Computed values

MgCd4STe4 [I-4m2], on the lattice of MgHg4STe4 / HSE06 / calculated band gap 1.81 eV
B2 BaS, at 3 GPa / GLLB-SC / mean electron mass 0.38 m_e
tetragonal Heusler MnRh₂Sb / LDA / net moment 1.01 μB/atom
SnTeS₄ [P1̄, #2], ordered P1̄ structure with 58% unlike-atom pairs / HSE06+D3 / volume 24.5 Å³/atom
Rh4Ir [R-3m] / PET-OMat-S (machine-learned potential) / energy of formation -0.01 eV/atom
Sn4Ge2S3Te3 [P2/m], at 3 GPa / vdW-DF3-opt2 / calculated band gap 0.00 eV
RuGe2 [I4/mcm] / PBEsol / elastic constant C33 304.2 GPa / elastic constant C44 79.79 GPa / highest zone-centre vibration of the computed cell 289.9 cm⁻¹ / Poisson's ratio (Hill average) 0.294 / longitudinal speed of sound in a polycrystal 5.619 km/s / transverse speed of sound in a polycrystal 3.034 km/s
In₃AuAl₃Ge₂ [P6̄2m, #189], (101̄0)-plane biaxial strain: -2.4% / PBEsol / calculated band gap 0.00 eV
TiAg₂Al₅ [I4/mmm, #139] / r2SCAN / energy of formation -0.21 eV/atom
Ti₂V₂C₃N [R3̄m, #166] / PET-MAD-S 1.6 (machine-learned potential) / bulk modulus 244 GPa
Ge₂SiN₄ [I4̄2d, #122], uniaxial [001] strain of -2% / r2SCAN / onset of strong absorption (10 per μm) 5.042 eV / reflectance at 589 nm 15.07 % / refractive index at 589 nm 2.269 / extinction coefficient at 589 nm 0.000 / refractive index at 193 nm 2.796 / extinction coefficient at 193 nm 0.762
Au₃Ni₄In₂ [C2/m, #12], (001)-plane biaxial strain: +1% / r2SCAN / density of states within about 0.2 eV of the Fermi level 0.539 states/eV per atom / energy relative to the unstrained cell 2.142 meV/atom / mean in-plane stress, positive in tension 2.212 GPa